* MnAu2Ag6 [P-1]: MACE-MPA-0 (machine-learned potential) mean atomic volume 18 Å³/atom
* Y3Pd2 [P4/mbm], (1 0 0) surface plane, film 3.8 angstroms in thickness: HISS work function φ 3.1 eV
* Tl2HgSiTe4 [I-42m]: HSE06 hybrid DFT calculated widest band gap in the vicinity of the Fermi level 1.055 eV, calculated electronic gap between occupied and empty levels 1.055 eV
* Na2AcSbTe4 [P2/m], Se replacing Te (SeTe) (next to 1 Ac, 3 Na and 2 Sb), 1/16 substitution: HSE06 hybrid DFT (remark: doubtful: it includes the strain energy of another functional's geometry) substitutional energy -0.3 eV
* lithium stannate (Li2SnO3) [Cmc21]: MACE-MPA-0+D3(BJ) (machine-learned potential) mean atomic volume 12 Å³/atom
* orthorhombic copper germanate [Pmma], C replacing Ge (CGe), 1/6 substitution: MS-B86bl (remark: not the ground state) total spin moment per cell 1.918 μ_B, largest atomic spin magnetic moment 0.662 μ_B
* Y3Zn2Ga [P-3m1], neutral missing Zn atom (VZn), 36-atom supercell, referenced to the pure elements: GGA-PBEsol formation enthalpy 1.3 eV
* MgTaNi2 [P4/mmm]: PBEsol+DMFT calculated VBM–CBM gap 0.0 eV
* Co2ZnSi [P4/mmm]: HSE06 hybrid DFT D(E) averaged from about 0.2 eV below to about 0.2 eV above E_F 0.389 states/eV per atom, average electron speed at the Fermi level 3.400 10⁵ m/s
* MgSiO3 post-perovskite [Cmcm], Sb substituting for Mg, 1 in 12: mBJ total spin moment per cell 1 μ_B, largest atomic spin magnetic moment 0.323 μ_B
* CsK2At3 [P-3m1], (10-10) surface plane, film 9.0 angstroms in thickness: r2SCAN+D3(BJ)-ATM+SOC (remark: doubtful: it includes the strain energy of another functional's geometry) surface energy per unit area 0.3 J m-2
* cubic SrTiO3 [Pm-3m], neutral O vacancy, 40-atom cell, from the pure elements: SevenNet-0+D3(BJ) (machine-learned potential) formation enthalpy 5.2 eV
* Mg2Zn2S3Se [P4/mmm]: HSE06 hybrid DFT enthalpy of formation -1.0 eV atom⁻¹
* Cd8S2O3SeTe2 [Pmm2]: SevenNet-0 (machine-learned potential) (remark: doubtful: it relaxed to a cell whose proportions differ from the given one's by over 8%) B_0 57 GPa
* ScAlGe [P4/nmm], (1 0 0) surface plane, film 15.4 angstroms in thickness: HSE06 hybrid DFT (remark: doubtful: it includes the strain energy of another functional's geometry) surface energy per unit area 1.2 J m-2
* ordered AlAs0.75P0.25 [Pm-3m]: GFN1-xTB (tight binding) mean atomic volume 17 Å³/atom
* TaNbRu4Rh2 [Pmm2], Au substituting for Ru (site 4 of 4), 1 in 16: r2SCAN+SOC D(E) averaged from about 0.4 eV below to about 0.4 eV above E_F 0.839 states/eV per atom
* neptunium hexaboride (NpB6) [P4/mmm], neutral missing Np atom (VNp), 28-atom host supercell, B-rich regime: HSE06 hybrid DFT (remark: doubtful: it includes the strain energy of another functional's geometry) formation enthalpy 0.8 eV
* titanium nitride (TiN): optB88-vdW D(E) averaged from about 0.4 eV below to about 0.4 eV above E_F 0.425 states/eV per atom
* AuGa2, (111) surface slab, approximately 10 Å thick: GGA-PBEsol D(E) averaged from about 0.2 eV below to about 0.2 eV above E_F 0.423 states/eV per atom
* BaAl2Sn2 [I4/mmm]: GGA-PBEsol unit-cell parameter a 4.656 angstrom, c 12.39 angstrom
* barium bismuth oxyborate (BaBiBO4) [C2/m], (1 1 0) surface plane, film 9.5 angstroms in thickness: HSE06 hybrid DFT IP 6.1 eV
* γ-Ti3O5 [C2/c]: LDA (VWN) D(E) averaged from about 0.4 eV below to about 0.4 eV above E_F 0.716 states/eV per atom
* K2AuCoO4 [Pm], Mn replacing Co (MnCo), 1/4 substitution: SOGGA11 calculated electronic gap between occupied and empty levels 0.246 eV